DFT results

* GaSiAsS (space group P-6m2): r2SCAN+rVV10 volume 22.4 Å³ per atom
* LiGa2SbO6 (space group R3): DFT-r2SCAN density 6.00 g/cm³, energy above competing phases 42 meV/atom, cohesive energy 4.62 eV/atom